[DFT-PBEsol] ammonium chloride phase III: stiffness matrix element C33 = 48.4 GPa, stiffness matrix element C44 = 14.5 GPa, stiffness matrix element C66 = 14.5 GPa
[DFT-r2SCAN] cadmium monoantimonide in Pbca, orthorhombic: crystal cohesive energy = 1.91 eV per atom